DFT results

At the r2SCAN with a full core hole level, an O atom (neighbours Zn at 1.93 Å (which has 3 O), Zn at 1.94 Å (4 O), Zn at 2.01 Å (4 O), Zn at 2.13 Å (4 O); 1.95 Å from the defect) at an O vacancy (charge +2; the missing O was bonded to 4 Zn; nearest metals Zn at 2.1 Å, Zn at 2.4 Å, Zn at 2.5 Å, Zn at 3.1 Å and Zn at 3.2 Å) in amorphous indium-zinc oxide (1:5 In:Zn) (smeared by 1 eV, energy axis anchored to the peak position measured for ZnO) (remark: such values missed their lab check; a learned potential made the glass; includes a lasting rearrangement of the glass) shows a X-ray absorption onset E$_{onset}$ at the O K edge (0.25 Mb criterion) of 532.10 eV, an O K-edge XAS centroid (528–548 eV) of 538.63 eV, an O K-edge XANES peak energy (peak 1 of 2) of 533.8 eV and a photon energy of O K-edge absorption peak 2 of 2 of 544.5 eV. At the r2SCAN with half a core hole level, an O atom (neighbours Ga at 1.85 Å (which has 4 O), Ga at 2.01 Å (5 O), In at 2.08 Å (5 O)) in amorphous InGaZnO$_4$ quenched at 270 K/ps (undefected host, quenched structure no. 8, broadening width 1 eV, energies corrected to reproduce the experimental peak in ZnO) (remark: such values missed their lab check; a learned potential made the glass) shows a X-ray absorption onset E$_{onset}$ at the O K edge (0.25 Mb criterion) of 532.32 eV, an O K-edge XAS centroid (528–548 eV) of 538.67 eV, an O K-edge XANES peak energy (peak 1 of 2) of 535.2 eV and a photon energy of O K-edge absorption peak 2 of 2 of 541.5 eV. According to r2SCAN with a full core hole, an O atom (of a hydroxyl; neighbours Ga at 1.89 Å (which has 4 O), Ga at 2.00 Å (5 O); H at 0.967 Å; 0.97 Å from the defect) at interstitial H (charge +1; as a hydroxyl; nearest metals Ga at 2.5 Å, Ga at 2.5 Å, Ga at 2.7 Å, Ga at 2.8 Å and Ga at 3.1 Å) in amorphous indium-gallium oxide (1:5 In:Ga) (smeared by 1 eV, energy axis anchored to the peak position measured for ZnO) (remark: such values missed their lab check; a learned potential made the glass) has a X-ray absorption onset E$_{onset}$ at the O K edge (0.25 Mb criterion) of 533.95 eV, an O K-edge XAS centroid (528–548 eV) of 539.82 eV, an O K-edge XANES peak energy (peak 1 of 4) of 535.8 eV, a photon energy of O K-edge absorption peak 2 of 4 of 540.6 eV, a photon energy at the 3rd of 4 O K-edge absorption maxima of 543.0 eV and an energy of the 4th of 4 peaks in the oxygen K-edge X-ray absorption spectrum of 546.3 eV. At the LAK with a full core hole on r2SCAN geometries level, an O atom (of a hydroxyl; neighbours Zn at 2.02 Å (which has 4 O), In at 2.19 Å (6 O), In at 2.35 Å (6 O); H at 0.990 Å; 0.99 Å from the defect) at interstitial H (charge +1; as a hydroxyl; nearest metals Zn at 2.3 Å, In at 2.6 Å, In at 2.6 Å, In at 2.6 Å and In at 3.0 Å) in In-Ga-Zn oxide (amorphous, 3:1:1 metal atomic ratio) (smeared by 1 eV, energy axis anchored to the peak position measured for ZnO) (remark: such values missed their lab check; a learned potential made the glass; the structure isn't a minimum in HSE06; includes a lasting rearrangement of the glass) shows a X-ray absorption onset E$_{onset}$ at the O K edge (0.25 Mb criterion) of 533.60 eV, an O K-edge XAS centroid (528–548 eV) of 539.19 eV and an energy of the absorption maximum in the single-peaked O K-edge spectrum of 537.3 eV. At the LAK with a full core hole on r2SCAN geometries level, an O atom (neighbours Ga at 1.82 Å (which has 5 O), Zn at 1.91 Å (4 O), Zn at 1.93 Å (5 O)) in In-Ga-Zn oxide (amorphous, 3:2:1 metal atomic ratio) (undefected host, quenched structure no. 4, broadening width 1 eV, energies corrected to reproduce the experimental peak in ZnO) (remark: such values missed their lab check; a learned potential made the glass) shows a X-ray absorption onset E$_{onset}$ at the O K edge (0.25 Mb criterion) of 532.43 eV, an O K-edge XAS centroid (528–548 eV) of 538.68 eV, an O K-edge XANES peak energy (peak 1 of 3) of 534.8 eV, a photon energy of O K-edge absorption peak 2 of 3 of 540.4 eV and a photon energy at the 3rd of 3 O K-edge absorption maxima of 544.4 eV. According to r2SCAN with a full core hole, an O atom (neighbours Ga at 1.77 Å (which has 4 O), Zn at 1.86 Å (4 O), Ga at 1.88 Å (4 O)) in amorphous Ga-Zn oxide (Ga:Zn = 5:1) (defect-free, quenched sample 2, 1 eV broadening, energy scale calibrated to ZnO's measured peak) (remark: such values missed their lab check; a learned potential made the glass) has a X-ray absorption onset E$_{onset}$ at the O K edge (0.25 Mb criterion) of 533.03 eV, an O K-edge XAS centroid (528–548 eV) of 539.02 eV, an O K-edge XANES peak energy (peak 1 of 4) of 535.6 eV, a photon energy of O K-edge absorption peak 2 of 4 of 537.4 eV, a photon energy at the 3rd of 4 O K-edge absorption maxima of 544.3 eV and an energy of the 4th of 4 peaks in the oxygen K-edge X-ray absorption spectrum of 546.6 eV. According to LAK with a full core hole on r2SCAN geometries, the mean spectrum of 8 random O atoms in amorphous In-Ga-Zn oxide (In:Ga:Zn = 2:1:3) (defect-free, quenched sample 1, 1 eV broadening, energy scale calibrated to ZnO's measured peak) (remark: such values missed their lab check; a learned potential made the glass) has a X-ray absorption onset E$_{onset}$ at the O K edge (0.25 Mb criterion) of 531.98 eV, an O K-edge XAS centroid (528–548 eV) of 538.45 eV, an O K-edge XANES peak energy (peak 1 of 2) of 534.2 eV and a photon energy of O K-edge absorption peak 2 of 2 of 538.8 eV. According to LAK with a full core hole on r2SCAN geometries, an O atom (neighbours Ga at 1.86 Å (which has 4 O), Ga at 1.88 Å (4 O), Zn at 1.95 Å (4 O); 2.94 Å from the defect) at an O vacancy (charge +2; the missing O was bonded to 2 Ga and 1 Zn; nearest metals Ga at 2.3 Å, Ga at 2.5 Å, Ga at 2.6 Å, Zn at 3.1 Å and Ga at 3.4 Å) in amorphous gallium-zinc oxide (2:1 Ga:Zn) (smeared by 1 eV, energy axis anchored to the peak position measured for ZnO) (remark: such values missed their lab check; a learned potential made the glass) has a X-ray absorption onset E$_{onset}$ at the O K edge (0.25 Mb criterion) of 532.32 eV, an O K-edge XAS centroid (528–548 eV) of 538.75 eV, an O K-edge XANES peak energy (peak 1 of 3) of 534.0 eV, a photon energy of O K-edge absorption peak 2 of 3 of 537.3 eV and a photon energy at the 3rd of 3 O K-edge absorption maxima of 539.5 eV. At the r2SCAN with a full core hole level, an O atom (neighbours Ga at 1.83 Å (which has 4 O), Ga at 1.90 Å (4 O), Zn at 1.98 Å (4 O); 3.75 Å from the defect) at an O vacancy (charge 0; the missing O was bonded to 2 Ga and 2 Zn; nearest metals Ga at 1.2 Å, Ga at 1.6 Å, Zn at 2.4 Å, Zn at 2.4 Å and Zn at 3.4 Å) in amorphous gallium-zinc oxide (1:1 Ga:Zn) (smeared by 1 eV, energy axis anchored to the peak position measured for ZnO) (remark: such values missed their lab check; a learned potential made the glass) shows a X-ray absorption onset E$_{onset}$ at the O K edge (0.25 Mb criterion) of 532.24 eV, an O K-edge XAS centroid (528–548 eV) of 538.87 eV, an O K-edge XANES peak energy (peak 1 of 3) of 536.2 eV, a photon energy of O K-edge absorption peak 2 of 3 of 538.1 eV and a photon energy at the 3rd of 3 O K-edge absorption maxima of 543.4 eV. At the LAK with a full core hole on r2SCAN geometries level, an O atom (neighbours Ga at 1.87 Å (which has 4 O), Ga at 1.91 Å (4 O), Ga at 1.92 Å (3 O); 3.22 Å from the defect) at an O vacancy (charge 0; the missing O was bonded to 3 Ga; nearest metals Ga at 1.4 Å, Ga at 1.7 Å, Ga at 2.5 Å, Ga at 3.3 Å and Ga at 3.4 Å) in amorphous Ga2O3 (1 eV broadening, energy scale calibrated to ZnO's measured peak) (remark: such values missed their lab check; a learned potential made the glass) shows a X-ray absorption onset E$_{onset}$ at the O K edge (0.25 Mb criterion) of 532.49 eV, an O K-edge XAS centroid (528–548 eV) of 538.88 eV, an O K-edge XANES peak energy (peak 1 of 3) of 534.2 eV, a photon energy of O K-edge absorption peak 2 of 3 of 538.0 eV and a photon energy at the 3rd of 3 O K-edge absorption maxima of 546.4 eV.